Calculated properties

an extra Mo atom in amorphous SiOₓ with x = 1.75, charge 0, mean over cells' lowest sites; r2SCAN+rVV10 on r2SCAN geometries (remark: not checked against measurements; the glass is a bond-switching model); solution energy with bulk molybdenum as the reference state: 4.46 eV; incorporation energy relative to an isolated Mo atom: -1.53 eV
CdTe, osmium incorporated on the cadmium sublattice, total spin moment of 1 μB in the +1 charge state and 2 μB in the 0 charge state; HSE06 (remark: the spin is unsure); (+/0) charge transition level above the VBM: 0.89 eV; (+/0) charge transition level below the CBM: 0.63 eV
amorphous TiO2, one N2 molecule, at one cell's bottleneck, in a ring of 6 Ti and 6 O atoms, centred 1.52 Å from the nearest atom of the undisturbed glass, closest contact N to Ti 2.09 Å; rev-vdW-DF2 on r2SCAN+rVV10 geometries (remark: not checked against measurements; a learned potential made the glass; bonds of the glass change; one of the path's saddles is unconfirmed, so the barrier may be too low; a lower path may be missing); permeation activation energy E_P (maximum along the most favorable pathway through the glass, measured from the free gas): 3.92 eV; E_TS − E_min for diffusion (TS: highest point of the easiest path through the glass, min: lowest-energy site): 2.62 eV
the reaction SiH2I2* → SiHI2* + H* on Ni-terminated δ-Ni2Si(100) (axes b < a < c) precovered with 5.7 I per nm², 1.05 nm² cell; harmonic transition-state theory on RPBE//rev-vdW-DF2 (remark: an adsorbed state may be short-lived; the reactant is unbound in this method, so this means little); base-10 logarithm of the forward reaction rate constant in s⁻¹ at 200 °C: 10.7; base-10 logarithm of the forward reaction rate constant in s⁻¹ at 300 °C: 11.1; base-10 logarithm of the forward reaction rate constant in s⁻¹ at 400 °C: 11.4
3C-SiC (F-43m), Cr on C's site, charge +2, 2 unpaired electrons, Cr relaxed off the site, like an interstitial beside a vacancy; r2SCAN; distance of the chromium atom from its nominal lattice position: 1.50 Å
SiH2(NHtBu)2 adsorbed on W(110), with half a layer of O in threefold hollows (2×1), associative (non-dissociative) adsorption at 0.59 nm⁻²; r2SCAN+rVV10 (remark: at best metastable, as a reacted form is lower in r2SCAN+rVV10); shortest H(adsorbate)-W(surface) bond length: 1.91 Å; N-H(ads)···O hydrogen bond length (shortest, H···O): 2.03 Å; largest adsorption-induced change in Si-H bond length: 0.114 Å; largest adsorption-induced change in C-N bond length: 0.026 Å; largest adsorption-induced change in Si-N bond length: -0.022 Å
the aqueous cleavage of the Hf-O bond of Hf(OH)3-OHf(OH)3 (a cluster model of HfO2) by HF2⁻, no further explicit waters, etchant at 1 mol/L, a path on which the metal first binds the new group; r2SCAN-D4/SMD//B3LYP-D4 (remark: this method missed its lab check; includes the metal's uptake of water; the metal may hold too few waters; with so few waters the separated reactants lie too high, so the etchant seems too reactive; forms with a further bridge, which can be much lower, were left out); G_rel(TS2) at 25 °C (Hf–F bond making, isolated reactants = 0): -45.9 kJ mol⁻¹; free energy of intermediate 2, with the bond unbroken and a new non-aqua ligand on the metal centre, relative to the isolated reactants at 25 °C: -120.7 kJ mol⁻¹; free energy of the third activated complex (H transfer) relative to the sum of the individual reactant free energies at 25 °C: -75.8 kJ mol⁻¹
diamond(100)-(2×1), with one H on each dimer atom, etch step (*C)2(*CH)CH + HF(g) + HF(g) → (*C)2(*CH)CF + HF(g) + H2(g) (HF replacing H, with a second HF as the proton's relay), 1.01 nm² cell; transition-state theory on r2SCAN+rVV10 (remark: this method missed its lab check on barriers; the saddle may be that of another motion); log₁₀ of the surface reaction rate constant k (s⁻¹) from the adsorbed state at 25 °C: -36.6; log₁₀ of the surface reaction rate constant k (s⁻¹) from the adsorbed state at 250 °C: -15.3; log₁₀ of the surface reaction rate constant k (s⁻¹) from the adsorbed state at 600 °C: -3.9
GeS2 glass, reaction S-S + CH3OH → S-OCH3 + H-S of one molecule with one S-S bond, at a single 2.06 Å bond chosen to give a low transition state, with the attacked S bonded to 1 S and 1 Ge and the departing S bonded to 1 S and 1 Ge at 93° to the bond; r2SCAN+rVV10 (remark: a learned potential made the glass; other bonds change too; the highest of 2 saddles; a higher saddle may lie on the way); zero-point correction to E_TS, with the free gas and the empty glass as reference: -0.09 eV
bare α-Al2O3(0001), F atom (in F4W; bonded to W, and to Al of the surface; one of 2 alike) of the adsorbed product of the step WF5* → WF4* + F* (earlier: WF6 dissociates at its bond to F), coverage 0.73 per nm²; HSE06 ΔSCF on r2SCAN+rVV10 geometries (remark: its lab check passed, but had no case like this; the product may have lower forms); F 1s binding energy (referenced to the vacuum level of the adsorbate-free surface, calibrated to one measured line): 691.73 eV
Si, substitutional nitrogen dopant adjacent to a substitutional selenium dopant, charge 0, spin 1/2, about C3v symmetry, nucleus: Si with 3 Si at 2.33 to 2.35 Å and 1 Se at 2.42 Å, with the most spin, mean of 3 alike; r2SCAN on HSE06 geometries (remark: the cell is far too small for this state; sensitive to the k-mesh; the isotropic part lacks core polarization); ²⁹Si a_iso: -16.3 MHz; anisotropic ²⁹Si hyperfine constant b (A∥ = a + 2b): -6.20 MHz
Ar solute at the (10-11)[1-210] symmetrical tilt grain boundary in hcp Ru, Γ = 1/0.66 atoms/nm²; RPBE (remark: only its sign in r2SCAN was checked against measurements); Rice-Wang change in work of separation per solute atom, solute at its most stable site on either fracture surface (negative if embrittling): -8.13 eV
wurtzite ZnO(10-10) fluorinated to 11.9 F/nm², Cl atom (bonded to Hf; Cl-Hf 2.33 Å) of intact adsorbed HfCl4, adsorbed at a surface density of 0.75 × 10¹⁴ per cm²; r2SCAN on r2SCAN+rVV10 geometries (remark: the surface is metastable, as it has a lower form; at best metastable, as a reacted form is lower; a bond of the surface opens); ground-state Bader charge of Cl: -0.59 e; Bader charge on Cl in the core-hole state, including the charge of the hole: 0.11 e; ΔN_Bader of the adsorbate (core-hole state minus ground state, overestimates charge transfer): 0.25
(110) face of germanium capped with hydrogen atoms, reaction GaCl3(g) + H* → GaCl2* + HCl(g) (exchange with a surface group; the two bonds swap partners) at a surface Ge atom, 1.36 nm² supercell; transition-state theory on r2SCAN+rVV10 (remark: not checked against measurements); log10 of the reaction rate per free site in s⁻¹ from the gas at 1 Torr and 300 °C: -3.9; log10 of the reaction rate per free site in s⁻¹ from the gas at 1 Torr and 400 °C: -3.0; log10 of the reaction rate per free site in s⁻¹ from the gas at 1 Torr and 500 °C: -2.3; log10 k (s⁻¹) for barrier crossing from the adsorbed state, 300 °C: 1.7; log10 k (s⁻¹) for barrier crossing from the adsorbed state, 400 °C: 3.4; log10 k (s⁻¹) for barrier crossing from the adsorbed state, 500 °C: 4.7
amorphous indium zinc oxide with an atomic In:Zn ratio of 5:1, O atom (bonded to 4 In; 2.71 Å from the defect) at an O vacancy holding two H (charge 0; as two H on metals; the missing O was bonded to 3 In; nearest metals In at 1.8 Å, In at 2.2 Å, In at 2.3 Å, In at 3.1 Å and In at 3.3 Å); HSE06 on r2SCAN geometries (remark: such values missed their lab check; a learned potential made the glass; includes a lasting rearrangement of the glass); ¹⁷O quadrupolar coupling constant C_Q: 2.73 MHz
β-Si3N4(0001) with 6.0 NH2 and 6.0 NH per nm², band of the Si-N stretch of NH bonded to Hf and Si (one mode per cell) at the reacting site after the step N-H* + Hf(NMe2)4 → N-Hf(NMe2)3* + HNMe2, 1.5 nm² cell; rev-vdW-DF2 (remark: such values missed their lab check in r2SCAN+rVV10; the product may have lower forms); band position (harmonic approximation): 869 cm⁻¹
m-HfO2, carbon incorporated on the oxygen sublattice adjacent to yttrium incorporated on the hafnium sublattice, charge 0, spin 1/2, on the O site with 3 Hf at a mean 2.08 Å, about C1 symmetry, nucleus: O with 3 Hf at 2.06 to 2.09 Å, 2.76 Å from the atom with the most spin; HSE06; integrated p spin density inside the atomic PAW sphere: 0.021 electrons
In vacancy in the interface region of Al2O3 on In-terminated InP(001), 6.5 Å deep in InP, measured from interface 1 (upper cation-terminated (001) face of InP against Al2O3), 4 P neighbours; HSE06 (remark: one site in one model; the defect moves or rebonds away from this site; not converged with the cell's size; this method missed its lab check; includes rebonding); ΔQ = (Σ m_i ΔR_i²)^½ between charge states +1 and -3: 18.8 amu^½ Å
Ni(dmap)2 adsorbed on Ni/Si-terminated NiSi(111) precovered with 3.9 CH3 per nm², 1.54 nm² cell, dmap: 1-dimethylamino-2-propoxide; RPBE//rev-vdW-DF2 (remark: the same calculation in rev-vdW-DF2 missed its lab check on clean surfaces; a bond is so stretched that an adsorbate may be little more than its pieces); adsorption energy (negative values indicate binding): -0.04 eV
monoclinic Ga2O3, aluminum incorporated on the gallium sublattice adjacent to germanium incorporated on the gallium sublattice, charge +1, on the Ga site with 6 O at 1.94 to 2.07 Å and the Ga site with 4 O at 1.84 to 1.87 Å, atom: O with 1 Ge at 1.77 Å, 1 Al at 1.96 Å and 1 Ga at 2.03 Å, 1.8 Å from the defect; r2SCAN; ground-state Bader charge of O: -1.37 e; Bader charge difference Δq of O (defective minus pristine crystal): -0.07 e
bare (111)-oriented iridium surface, surface Ir atom (bonded to 9 Ir, and to 2 C of the adsorbate; 0.2 Å above the adsorbate-free surface's top heavy atom) beside intact adsorbed Ir(acac)3, adsorbed at a surface density of 0.63 × 10¹⁴ per cm²; PBEsol ΔSCF on r2SCAN+rVV10 geometries (remark: its lab check passed, but had no case like this); binding energy of the Ir 4f7/2 photoemission line (zero at the Fermi level, calibrated using one measured line): 60.69 eV; Ir 4f7/2 chemical shift referenced to the substrate's own Ir 4f7/2 line: -0.12 eV
overall reaction NiCl2(g) + (1/4) Si2H6(g) → Ni(s) + (1/2) SiCl4(g) + (3/4) H2(g); optB88-vdW//rev-vdW-DF2 (remark: this method missed its lab check, putting depositions too far uphill); reaction energy from total electronic energies: -2.93 eV; ΔG_rxn (200 °C, each gas at 1 bar): -2.64 eV; ΔG_rxn (300 °C, each gas at 1 bar): -2.58 eV; ΔG_rxn (400 °C, each gas at 1 bar): -2.52 eV
amorphous indium gallium oxide with an atomic In:Ga ratio of 1:2, O atom (bonded to 1 In and 2 Ga; 2.66 Å from the defect) at an O vacancy (charge +2; the missing O was bonded to 3 Ga; nearest metals Ga at 1.8 Å, Ga at 2.1 Å, Ga at 2.8 Å, In at 3.1 Å and Ga at 3.5 Å); HSE06 on r2SCAN geometries (remark: such values missed their lab check; a learned potential made the glass); ¹⁷O quadrupolar coupling constant C_Q: -6.83 MHz
amorphous In-Ga-Zn oxide (In:Ga:Zn = 2:1:1), Zn atom (bonded to 5 O; 3.64 Å from the defect) at interstitial H (charge +1; as a hydroxyl; nearest metals Zn at 2.5 Å, In at 2.5 Å, Ga at 2.7 Å, In at 2.7 Å and In at 2.9 Å); r2SCAN (remark: such values missed their lab check; a learned potential made the glass; includes a lasting rearrangement of the glass); ⁶⁷Zn quadrupole coupling C_Q (eQV_zz/h): 14.5 MHz; quadrupolar asymmetry parameter η_Q: 0.74
zinc-blende InP (F-43m), Be on In's site next to P on In's site, charge 0, Cs symmetry, local vibrational mode: the 11th highest of 13 found about its light atoms, in a phonon gap; r2SCAN (remark: further local modes may be missing); squared amplitude of the mode's normalized mass-weighted eigenvector on one P atom 2.31 Å from the defect's P: 0.19; kinetic energy distribution (KED) fraction for one phosphorus atom 2.27 Å from the defect's beryllium: 0.19; fraction of the mode's kinetic energy on a P atom 2.24 Å from the defect's Be atom (larger fraction of 2 such atoms): 0.12; mode kinetic energy fraction on the defect Be: 0.12; fraction of the mode's kinetic energy on a P atom 2.24 Å from the defect's Be atom (smaller fraction of 2 such atoms): 0.10; mode kinetic energy fraction on the defect P: 0.03
ordered In0.25Al0.75As (P-43m), interstitial magnesium atom, ordered alloy; r2SCAN; magnesium Bader net charge at a total defect charge of +2: 1.64 e
breaking of the Si-O bond in a cluster model of SiO2, Si(OSiH3)F2-OSiH3, on reaction with F⁻ in the aqueous phase, 6 added explicit waters, c(etchant) = 1 mol/L, along the associative path; PBE0-D3(BJ)/SMD//B3LYP-D4 (remark: this method missed its lab check; in ωB97M-V/SMD it lies below a neighboring minimum, so is no barrier from that side); first transition-state free energy referenced to the reactants at infinite separation (silicon–fluorine bond formation, 25 °C): 20.5 kJ mol⁻¹
Zn-decorated Σ19 (116)/[1-10] STGB in BCC Mo, on Mo sites, solute coverage 3.27 atoms/nm²; LAK + Landauer transport (remark: the same calculation in r2SCAN missed its lab check on pure metals' clean boundaries; the solute changed the boundary's structure; may not be converged; the boundary changed form in its last relaxation); impurity-induced excess boundary resistance (resistance × area): -0.078 fΩ m²; specific resistance: 0.819 fΩ m²; mean reflection coefficient for electrons: 49.5 %; Landauer conductance per unit area: 0.6040 ×10¹⁵ S/m²
a bilayer of GaSe-type GaInS2 (S-In-Ga-S from the bottom) on SnS2 in AbC CbbC stacking, sites lettered from the bottom, anions in capitals, strained to a common lattice; rev-vdW-DF2 (remark: not checked against measurements); energy relative to AbC AccA stacking: 74.90 meV per unit cell; interlayer gap Δz between the interfacial atomic planes: 3.652 Å; electrostatic potential step Δφ across the slab (vacuum above minus below): 354.9 mV
gas-phase reaction Hf(CH3)2Cp2 + cyclo[OSiH2OSiH2OSiH2OSiH2] → Hf(OSiH2OSiH2OSiH2OSiH2(cyclo[CHCHCHCHCH]))(CH3)2Cp, second reactant: a molecular model of a siloxane ring of four Si; surface modeled: silica; ωB97M-V//ωB97X-D3(BJ) (remark: not checked against measurements; another of the model's groups binds in the highest saddle, which may lie too low); enthalpic barrier at 298 K from infinitely separated reactants along the singlet reaction path: 154.3 kJ mol⁻¹
short-circuited TaN(111)/HfO2(001)/TaN(111) capacitor with a polar Pca2_1 film and N-terminated electrodes, film thickness 8 cation planes, misfit strain taken up by rock-salt TaN, sharp interfaces, no domain walls, P measured from cubic fluorite; PBEsol on r2SCAN+rVV10 geometries (remark: the same calculation in r2SCAN+rVV10 missed its lab check; an electrode reconstructed; includes any change in the interface's bonding); Φ_n(P away from electrode) − Φ_n(P toward electrode): -1.92 eV
the aqueous cleavage of the Hf-O bond of Hf(OH)3-OHf(OH)3 (a cluster model of HfO2) by NH2OH (by its O), 3 further explicit waters, etchant at 1 mol/L, a path on which the metal first binds the new group; PBE0-D3(BJ)/SMD//B3LYP-D4 (remark: this method missed its lab check; the metal has fewer neighbors than in many solids, so may react far more easily than its film; the metal may hold too few waters; ωB97M-V's barriers on metals are below measured ones; forms with a further bridge, which can be much lower, were left out); maximum Gibbs energy rise from the reactants or any minimum to a later transition state at 25 °C: 46.8 kJ mol⁻¹; log10 of the Eyring rate constant per bond (s⁻¹) at 25 °C and 1 M etchant: 4.6